DFT results

Crystal  System  Theory  Remark  Result
a-In–Ga–Zn–O with cation ratio In:Ga:Zn = 2:1:3  O atom (bonded to 2 In and 1 Zn; 3.14 Å from the defect) at an O vacancy (charge 0; the missing O was bonded to 2 In and 1 Zn; nearest metals Zn at 1.7 Å, In at 1.9 Å, In at 2.1 Å, In at 3.3 Å and Zn at 3.5 Å)  HSE06 on r2SCAN geometries  such values missed their lab check; a learned potential made the glass; it may ionize in a larger cell  ¹⁷O C_Q 4.66 MHz
reaction of the [Ru(C6H4O2)(H2O)4]⁺ cation with the C6H4O2²⁻ dianion in water to produce [Ru(C6H4O2)2(H2O)2]⁻ plus 2 H2O  ligand, in any protonation state: catecholate  PBE0-D3(BJ)/SMD//B3LYP-D4 with 12 explicit outer waters  the same calculation in ωB97M-V/SMD missed its lab check; the method's mean absolute error on like measurements is 2.2 log units  log K for binding at 25 °C 19.7
wurtzite GaN  interstitial Ru atom (Ru_i), net spin 0 μB at charge +2 and 1 μB at charge +1  HISS  one charge is never the lowest (negative U); such values missed their lab check  vertical photoluminescence energy for electron capture at charge +2 0.14 eV; vertical absorption energy for exciting an electron from the defect at charge +1 to the conduction band 2.09 eV; vertical photoluminescence energy for hole capture at charge +1 1.96 eV; E_abs for hole photoemission to the valence band from q = +2 (vertical) 3.91 eV
single Fe atom on unsupported 1H-phase WS2 monolayer with one substitutional O at an upper-face S site  -  RPBE on r2SCAN+rVV10 geometries  the same calculation in r2SCAN+rVV10 missed its lab check  binding energy at the most stable site, relative to the free atom (positive = bound) 1.24 eV; ETS − E_free atom for penetration through the sheet 2.41 eV; ΔE at the most stable site, relative to an adatom on the defect-free sheet -0.02 eV; transition-state energy for passing through the sheet, relative to an adatom on the pristine sheet 3.62 eV